Calculated properties

When tetragonal Sc₅P₄Se (I4/m) is calculated with r2SCAN, the average Bader volume of Sc is 10.6 Å³, the average Bader volume of P is 27.5 Å³ and the average Bader volume of Se is 27.6 Å³. When orthorhombic CuGeO₃ is calculated with r²SCAN+U, the average Bader volume of Cu is 10.5 Å³, the average Bader volume of Ge is 7.7 Å³ and the average Bader volume of O is 14.1 Å³. When trigonal Rb₃Sb₂Br₉ (P3̄m1) is calculated with r²SCAN+rVV10, the average Bader volume of Rb is 31.9 Å³, the average Bader volume of Sb is 19.7 Å³ and the average Bader volume of Br is 40.2 Å³. When cubic Cs₂LiFe(CN)₆ (Fm3̄m) is calculated with r2SCAN, the average Bader volume of Cs is 40.8 Å³, the average Bader volume of Li is 3.2 Å³, the average Bader volume of Fe is 7.7 Å³, the average Bader volume of C is 10.8 Å³ and the average Bader volume of N is 21.9 Å³. We ran r2SCAN on NiAgSn6 (R-3) and found that its average Bader volume of Ni is 15.6 Å³, its average Bader volume of Ag is 22.7 Å³ and its average Bader volume of Sn is 25.9 Å³. When Y8Ge5S (I-4) is calculated with r2SCAN, the average Bader volume of Y is 17.1 Å³, the average Bader volume of Ge is 34.5 Å³ and the average Bader volume of S is 28.9 Å³. When SrCoRuP2 (I-4m2) is calculated with r2SCAN, the average Bader volume of Sr is 18.4 Å³, the average Bader volume of Co is 12.0 Å³, the average Bader volume of Ru is 16.7 Å³ and the average Bader volume of P is 20.2 Å³. When monoclinic PdSnTe₄ (P2/m) is calculated with r²SCAN+rVV10, the average Bader volume of Pd is 18.7 Å³, the average Bader volume of Sn is 22.1 Å³ and the average Bader volume of Te is 30.9 Å³. We ran r2SCAN on monoclinic Pd₄AgSb (C2/m) and found that its average Bader volume of Pd is 16.1 Å³, its average Bader volume of Ag is 15.3 Å³ and its average Bader volume of Sb is 17.3 Å³. When monoclinic Sr₃Ca₅Mn₄Fe₄O₂₄ (Cm) is calculated with r²SCAN+U, the average Bader volume of Sr is 14.6 Å³, the average Bader volume of Ca is 11.3 Å³, the average Bader volume of Mn is 6.6 Å³, the average Bader volume of Fe is 6.6 Å³ and the average Bader volume of O is 11.7 Å³. When orthorhombic Ca₂AgPaS₅ (Cmc2₁) is calculated with r²SCAN+rVV10, the average Bader volume of Ag is 21.6 Å³, the average Bader volume of Ca is 13.9 Å³, the average Bader volume of Pa is 18.8 Å³ and the average Bader volume of S is 31.3 Å³. We ran r²SCAN+rVV10 on monoclinic Rb₂MgU₂Se₆ (C2/m) and found that its average Bader volume of Rb is 29.2 Å³, its average Bader volume of Mg is 6.5 Å³, its average Bader volume of U is 20.7 Å³ and its average Bader volume of Se is 38.5 Å³. When C28H20N6 (P-1) is calculated with r²SCAN+rVV10, the average Bader volume of C is 9.9 Å³, the average Bader volume of H is 6.3 Å³ and the average Bader volume of N is 22.0 Å³. We ran r2SCAN on SiO2 (I-43m) and found that its average Bader volume of Si is 2.7 Å³ and its average Bader volume of O is 18.5 Å³. We ran r2SCAN on monoclinic Sr₂GdIrO₆ (P2₁/c) and found that its average Bader volume of Sr is 16.6 Å³, its average Bader volume of Gd is 13.8 Å³, its average Bader volume of Ir is 11.2 Å³ and its average Bader volume of O is 13.6 Å³. When orthorhombic MgAu₂Al₃ (Pmc2₁) is calculated with r2SCAN, the average Bader volume of Mg is 6.1 Å³, the average Bader volume of Au is 35.0 Å³ and the average Bader volume of Al is 9.4 Å³. We ran r2SCAN on orthorhombic AlSbO₄ (Pnc2) and found that its average Bader volume of Al is 3.3 Å³, its average Bader volume of Sb is 8.7 Å³ and its average Bader volume of O is 12.1 Å³. When orthorhombic Nb₃GeB (Cmcm) is calculated with r2SCAN, the average Bader volume of Nb is 14.9 Å³, the average Bader volume of Ge is 19.4 Å³ and the average Bader volume of B is 12.2 Å³. When Ca8PdGa2 (C2/m) is calculated with r2SCAN, the average Bader volume of Ca is 18.9 Å³, the average Bader volume of Pd is 64.1 Å³ and the average Bader volume of Ga is 58.5 Å³. We ran r2SCAN on cubic ZrNiCuGa (F4̄3m) and found that its average Bader volume of Zr is 13.2 Å³, its average Bader volume of Ni is 14.9 Å³, its average Bader volume of Cu is 13.9 Å³ and its average Bader volume of Ga is 15.2 Å³. We ran r²SCAN+U on Tutton salt K₂Ni(SO₄)₂·6H₂O and found that its average Bader volume of K is 20.7 Å³, its average Bader volume of Ni is 9.0 Å³, its average Bader volume of H is 1.7 Å³, its average Bader volume of S is 3.6 Å³ and its average Bader volume of O is 17.1 Å³. When monoclinic MnPd₆Cu₃ (P2₁/m) is calculated with r2SCAN, the average Bader volume of Mn is 11.0 Å³, the average Bader volume of Pd is 15.8 Å³ and the average Bader volume of Cu is 11.1 Å³. We ran r2SCAN on YRu2IrC (P4/mmm) and found that its average Bader volume of Y is 12.7 Å³, its average Bader volume of Ru is 16.3 Å³, its average Bader volume of Ir is 18.4 Å³ and its average Bader volume of C is 7.7 Å³. When orthorhombic Sc₁₂Cu₅Sn (Immm) is calculated with r2SCAN, the average Bader volume of Sc is 15.8 Å³, the average Bader volume of Cu is 27.5 Å³ and the average Bader volume of Sn is 43.1 Å³. We ran r2SCAN on tetragonal MgPt₂In (P4/mmm) and found that its average Bader volume of Mg is 5.2 Å³, its average Bader volume of Pt is 22.6 Å³ and its average Bader volume of In is 15.5 Å³. When rhombohedral Sc₃Hf₃NbN₈ (R3̄m) is calculated with r2SCAN, the average Bader volume of Sc is 9.0 Å³, the average Bader volume of Hf is 10.8 Å³, the average Bader volume of Nb is 9.5 Å³ and the average Bader volume of N is 13.9 Å³. We ran r2SCAN on monoclinic NbP₂ (C2/m) and found that its average Bader volume of Nb is 12.4 Å³ and its average Bader volume of P is 17.9 Å³. We ran r2SCAN on CaMg11Al (C2/m) and found that its average Bader volume of Ca is 17.6 Å³, its average Bader volume of Mg is 16.3 Å³ and its average Bader volume of Al is 69.4 Å³. When hexagonal NpCl₃ (P6₃/m) is calculated with r²SCAN+U, the average Bader volume of Np is 19.8 Å³ and the average Bader volume of Cl is 26.8 Å³. When tetragonal ScMg₃Au₁₂ (P4/mmm) is calculated with r2SCAN, the average Bader volume of Sc is 10.2 Å³, the average Bader volume of Mg is 5.7 Å³ and the average Bader volume of Au is 21.1 Å³. We ran r2SCAN on monoclinic SrAsP₂ (C2/m) and found that its average Bader volume of Sr is 19.2 Å³, its average Bader volume of As is 22.4 Å³ and its average Bader volume of P is 25.9 Å³. When orthorhombic Cs₄OF₂ (Pbam) is calculated with r²SCAN+rVV10, the average Bader volume of Cs is 35.2 Å³, the average Bader volume of O is 18.5 Å³ and the average Bader volume of F is 18.2 Å³.